We ran scalar-relativistic r²SCAN on a free pair of neutral potassium and molybdenum atoms (lowest electronic state found) and found that its energy of the next electron configuration found above the lowest (1.6 Å apart) is 0.25 eV, its energy of the next electron configuration found above the lowest (1.8 Å apart) is 0.02 eV, its energy of the next electron configuration found above the lowest (2 Å apart) is 0.56 eV, its energy of the next electron configuration found above the lowest (2.2 Å apart) is 0.68 eV, its energy of the next electron configuration found above the lowest (2.4 Å apart) is 0.78 eV and its energy of the next electron configuration found above the lowest (2.6 Å apart) is 0.66 eV. When the process e⁻ + W(CO)5(OH2) → W(CO)4(OH2)⁻ + CO (DEA, gas phase) is calculated with r²SCAN-D4//ωB97X-D3(BJ) (remark: not checked against measurements), the thermochemical threshold energy at 0 K is 0.35 eV. We ran DFT-r2SCAN on Cl at the bcc Mo Σ17 (530)[001] symmetric tilt grain boundary (one solute atom per 0.87 nm²) (remark: this method missed its lab check) and found that its segregation energy from a substitutional site in bulk Mo (negative if bound) (most stable site) is -2.05 eV. We ran HSE06 (relaxed in HSE06) on vacant O site in amorphous In–Ga–Zn oxide (In:Ga:Zn = 5:1:3) (168-atom sample no. 3, Fermi level at the conduction band minimum, against ½O2) (remark: a learned potential made the glass; not checked against measurements) and found that its lowest formation energy plus long-range migration barrier (charge +2) is 3.09 eV. We ran ωB97X-D3(BJ) on the gas-phase ligand exchange Ru(EtCp)(dmpd) + AlH3 → RuH(EtCp) + AlH2(dmpd) (dmpd: 2,4-dimethylpentadienyl) and found that its Ru-C distance (reacting bond in the first reactant) is 2.13 Å, its Ru-C Mayer bond order (reacting bond in the first reactant) is 2.96, its Hirshfeld charge on the Ru in the first reactant is 0.34 e, its Al-H distance (reacting bond in the second reactant) is 1.59 Å, its Al-H Mayer bond order (reacting bond in the second reactant) is 0.95 and its Hirshfeld charge on the Al in the second reactant is 0.49 e. When a Hf atom (bonded to 4 N, and to O of the surface) of intact adsorbed Hf(NMe2)4 on a-HfO2 (6.7 OH/nm²) (coverage 0.84 per nm²) is calculated with HSE06 ΔSCF on r²SCAN+rVV10 geometries (remark: its lab check passed, but had no case like this; one small patch, and a learned potential made the glass; at best metastable, as a reacted form is lower; a bond of the surface opens; less sure for a transition metal in a compound), the core-level Hf 4f7/2 binding-energy shift (relative to the substrate's own line) is -0.38 eV. We ran r²SCAN+rVV10 on the reaction In(acac)* + F* + Hacac(g) → In(acac)2* + HF(g) at a top In atom (originally bonded to 6 F) on (01-12) InF3 surface (1.17 nm² cell) (remark: not checked against measurements; a state may be metastable; crowded by its periodic images) and found that its reaction energy of the ligand's uptake is 0.08 eV. We ran r²SCAN ΔSCF on C on Si's site next to Zr on Si's site in α-quartz SiO2 (P3221) (charge 0, atom: C with 4 O at 1.36 to 1.41 Å, part of the defect) (remark: such values missed their lab check) and found that its core-level C 1s binding-energy shift (relative to C on Si's site at charge 0) is -0.58 eV, its initial-state part of the C 1s shift (relative to C on Si's site at charge 0) is -0.48 eV and its final-state (screening) part of the C 1s shift (relative to C on Si's site at charge 0) is -0.10 eV. When Hf(NMe2)4 adsorbed on hydroxylated hexagonal La2O3(0001), with 10.0 OH per nm² (coverage 0.83 per nm², intact) is calculated with r²SCAN+rVV10 (remark: one of several forms of this termination; the surface is metastable, as it has a lower form), the deformation energy of the surface is 1.19 eV, the deformation energy of the adsorbate is 2.76 eV, the interaction energy of the deformed adsorbate and surface is -6.09 eV and the nonlocal dispersion term of the adsorption energy is -0.93 eV. We ran r²SCAN+rVV10 on monoclinic (P21/c) ZrO2 with Ta on 12.5% of cation sites and N on 6.25% of anion sites (stress-free, one quasi-random Zr28Ta4O60N4 cell) and found that its effective coordination number of Ta is 6.6, its mean bond length of Ta is 2.072 Å, its effective coordination number of Zr is 6.7, its mean bond length of Zr is 2.142 Å, its effective coordination number of O is 3.4 and its mean bond length of O is 2.133 Å. When one N atom replacing one O atom in amorphous In-Ga-Zn oxide (In:Ga:Zn atomic ratio 2:1:1) (at an O site originally bonded to Zn at 1.99 Å, Zn at 2.02 Å, In at 2.15 Å, In at 2.17 Å, Fermi level at the conduction band minimum, against ½N2 and ½O2) is calculated with DD-PBE0 (remark: a learned potential made the glass; not checked against measurements, and a related check on crystals missed; one site in one model), the formation energy (charge +1) is 6.81 eV and the formation energy (charge -1) is 3.62 eV. We ran scalar-relativistic r²SCAN on an isolated pair of neutral Co and Tl atoms (lowest electronic state found, relative to the separate atoms) (remark: not checked against measurements; r2SCAN's free Co atom has a configuration that isn't the lowest in CCSD(T); lacks spin-orbit coupling, which matters here) and found that its interaction energy (1 Å apart) is 182.8 eV, its interaction energy (1.1 Å apart) is 118.2 eV, its interaction energy (1.2 Å apart) is 76.78 eV, its interaction energy (1.3 Å apart) is 49.46 eV, its interaction energy (1.4 Å apart) is 31.71 eV and its interaction energy (1.5 Å apart) is 20.33 eV. We ran PBE0-D3(BJ)/SMD//B3LYP-D4 on Ge–Ge bond oxidation by H2O2 in water (Ge(SiH3)2(OH)-GeH3 cluster model of SiGe) (3 further explicit waters, etchant at 1 mol/L, one-step oxidation) (remark: this method missed its lab check) and found that its Gibbs energy of the reactant complex relative to the separated reactants (25 °C) is 16.6 kJ/mol, its Gibbs energy of the transition state relative to the separated reactants (2 Ge-O bonds form, Ge-Ge breaks, O-O breaks and 2 H transfers, 25 °C) is 137.1 kJ/mol and its Gibbs energy of the product complex relative to the separated reactants (25 °C) is -334.1 kJ/mol. We ran DD-RSH-CAM on W_i in tetragonal O2Zr (P4_2/nmc) (remark: this charge state isn't settled) and found that its distance from the W atom to its nearest neighbour, O (charge +6) is 1.84 Å, its distance from the W atom to its nearest neighbour, O (charge +5) is 1.94 Å, its distance from the W atom to its nearest neighbour, O (charge +4) is 2.09 Å and its distance from the W atom to its nearest neighbour, O (charge +2) is 2.10 Å. When a Zn atom (bonded to 4 O at 1.85 to 2.09 Å) in amorphous InGaZnO4 quenched at 270 K/ps (defect-free, quenched sample 2) is calculated with DFT-r2SCAN (remark: such values missed their lab check; a learned potential made the glass), the quadrupole coupling C_Q of ⁶⁷Zn is -38.1 MHz and the field-gradient asymmetry η is 0.24. We ran detailed balance with unit sticking on rev-vdW-DF2 on N2 adsorbed on the Cu(111) surface (remark: this method missed its lab check on binding energies) and found that its log10 of the desorption rate constant in s⁻¹ (200 °C) is 12.5, its log10 of the desorption rate constant in s⁻¹ (300 °C) is 12.5 and its log10 of the desorption rate constant in s⁻¹ (400 °C) is 12.4. When the gas-phase reaction CH3CH(CH3)CH3 → CH3C(CH3)CH3 + H is calculated with a collision-limit estimate on ωB97M-V//PBE0-D3(BJ) with Lindemann falloff (remark: not checked against measurements), the log10 of an upper bound on the rate constant in s⁻¹ (300 °C, in 100 Pa of N2) is -18.8. We ran rev-vdW-DF2 on SiI3 adsorbed on Co/Si-terminated CoSi(100) (remark: some starts fell apart, so it may be short-lived) and found that its net Bader charge on the adsorbate is -0.13 e, its work function change on adsorption (one adsorbate per 1.17 nm²) is 0.20 eV and its highest harmonic wavenumber of the adsorbate is 383 cm-1. We ran DD-RSH-CAM on Cd_Si in sinoite (N2OSi2) (remark: a further charge may be stable) and found that its lowest stable charge is -4 e. When an isolated pair of neutral Ni and Kr atoms (lowest electronic state found, spin-unrestricted) is calculated with scalar-relativistic r²SCAN, the net number of unpaired spins (1.2 Å apart) is 0.00, the net number of unpaired spins (1.3 Å apart) is 0.00, the net number of unpaired spins (1.4 Å apart) is 0.00, the net number of unpaired spins (1.5 Å apart) is 0.00, the net number of unpaired spins (1.6 Å apart) is 0.00 and the net number of unpaired spins (1.8 Å apart) is 0.00. When the metal atom (of those within 4 Å) whose 1s level changes most at interstitial H (charge +1) in amorphous In-Ga-Zn-O (In:Ga:Zn = 1:2:1) is calculated with LAK ΔSCF on r²SCAN geometries (remark: not checked against measurements; a learned potential made the glass; some sites include a lasting rearrangement of the glass), the scatter (1σ) of the core-level Ga 2p binding-energy shift (over 5 sites where that is Ga) is 0.43 eV, the scatter (1σ) of the core-level In 3d binding-energy shift (over 5 sites where that is In) is 0.17 eV and the scatter (1σ) of the core-level Zn 2p binding-energy shift (over 5 sites where that is Zn) is 0.09 eV. When an In atom (bonded to 5 O; 3.77 Å from the defect) at interstitial H (charge -1; as H on metal; nearest metals In at 1.8 Å, In at 2.0 Å, In at 2.8 Å, In at 3.0 Å and In at 3.4 Å) in amorphous In-Ga-Zn oxide (In:Ga:Zn = 3:1:2) is calculated with HSE06 on r²SCAN geometries (remark: such values missed their lab check, which had only other elements; a learned potential made the glass; usually not the lowest form at this charge; includes a lasting rearrangement of the glass; the sign means little, as η is near 1), the quadrupole coupling C_Q of ¹¹⁵In is -133 MHz. We ran RPBE//r²SCAN+rVV10 on the etch step (*Si)2(*SiH)SiH + H(g) → (*Si)2SiH2 + *SiH• (H• breaking the Si-Si dimer bond) on Si(100)-(2×1):H with one H on each dimer atom (1.18 nm² cell) (remark: not checked against measurements) and found that its reaction energy (from the separated reactants to the product) is -1.08 eV. We ran r²SCAN ΔSCF on r²SCAN+rVV10 geometries on a C atom (bonded to 3 H and N; C-N 1.44 Å) of intact adsorbed Al(NMe2)3 on bare NiAl(110) (coverage 1.08 per nm²) (remark: not checked against measurements) and found that its initial-state part of the C 1s shift (relative to C bonded to 3 H and N in gaseous Al(NMe2)3, after adding the adsorbate-free surface's work function) is 0.65 eV. We ran r²SCAN+rVV10 on a C atom (bonded to 3 H and C) of intact adsorbed MeCHO on uncovered (110) face of tungsten (coverage 0.88 per nm²) and found that its bond length C-H is 1.09 Å, its bond length C-C is 1.52 Å and its height above the adsorbate-free surface's top heavy atom is 3.0 Å. We ran ωB97M-V with measured sublimation enthalpies on the reaction Ru(acac)3(g) + 3/2 BH3(g) → Ru(s) + 3/2 BH2OC(CH3)(CHC(CH3)(O))(g) + 3/2 Hacac(g) (Hacac: acetylacetone (enol), acac: acetylacetonate) (remark: this method missed its lab check) and found that its reaction enthalpy at 298 K is -3.88 eV. When gaseous Sn(vinyl)3 (name: trivinyltin) is calculated with binary-encounter-Bethe (BEB) theory on Hartree-Fock orbitals with an ωB97M-V threshold (remark: not checked against measurements), the total electron-impact ionization cross section at 8 eV is 0.172 Å², the total electron-impact ionization cross section at 10 eV is 0.576 Å², the total electron-impact ionization cross section at 12 eV is 1.82 Å², the total electron-impact ionization cross section at 15 eV is 4.13 Å², the total electron-impact ionization cross section at 20 eV is 8.14 Å² and the total electron-impact ionization cross section at 30 eV is 13.9 Å². When a-Al2O3/a-In3GaZn2O8 interface with a nearby oxygen vacancy (0.6 Å into the amorphous In3GaZn2O8 from interface 2, at a site bonded to 1 Al + 1 Ga + 1 In) is calculated with DFT-HSE06 (remark: one site in one model; one charge is only metastable; the glass itself may hold the carrier; this method missed its lab check; includes rebonding), the vertical level above valence band of amorphous In3GaZn2O8 (charge 0 to +1) is 0.79 eV, the relaxation energy after the vertical transition (charge 0 to +1) is 1.50 eV and the mass-weighted displacement ΔQ between the charge states (+1/0) is 11.8 amu^½ Å. We ran detailed balance with unit sticking on optB88-vdW//rev-vdW-DF2 on AlH3(N(CH3)3) adsorbed on Ni(111) (remark: the same calculation in rev-vdW-DF2 missed its lab check on binding energies) and found that its log10 of the desorption rate constant in s⁻¹ (200 °C) is -12.1, its log10 of the desorption rate constant in s⁻¹ (300 °C) is -7.1 and its log10 of the desorption rate constant in s⁻¹ (400 °C) is -3.5. We ran transition-state theory on r²SCAN+rVV10 on the etch step (*Ge)2GeCl2 + Cl(g) → (*Ge)GeCl3 + *Ge• (Cl• breaking the Ge-Ge back bond; once the site has reacted with 1 Cl2) on Ge(100)-(2×1):Cl with one Cl on each dimer atom (1.28 nm² cell) (remark: this method missed its lab check on barriers; includes the strain of a crowded layer; semilocal DFT tends to lower or remove radicals' barriers; the path was followed in a higher electronic state) and found that its log10 of the rate constant of crossing the barrier in s⁻¹ (from the adsorbed state, 25 °C) is 9.7, its log10 of the rate constant of crossing the barrier in s⁻¹ (from the adsorbed state, 250 °C) is 10.5 and its log10 of the rate constant of crossing the barrier in s⁻¹ (from the adsorbed state, 600 °C) is 11.0. When MoO2Br2 adsorbed on a-Al2O3 (7.2 OH/nm²) (1.11 nm² cell, gas at 10 Pa) is calculated with transition-state theory on r²SCAN+rVV10 (remark: not checked against measurements; includes a surface proton's move; one patch of a glass that a learned potential made; the slab has a lower form), the log10 of the equilibrium fractional coverage by the intact molecule, ignoring reactions (250 °C) is 0.0. We ran HSE06+rVV10 on r²SCAN+rVV10 geometries on one Al atom on a free-standing trigonal-prismatic (1H) MoSe2 monolayer missing one Se atom from its upper face (remark: the same calculation in r2SCAN+rVV10 missed its lab check) and found that its binding energy (at its deepest site, against the free atom, positive if bound) is 3.50 eV, its energy relative to the free atom (at the transition state for passing through) is -0.70 eV, its energy relative to an adatom on the pristine sheet (at its deepest site) is -2.02 eV and its energy relative to an adatom on the pristine sheet (at the transition state for passing through) is 0.78 eV.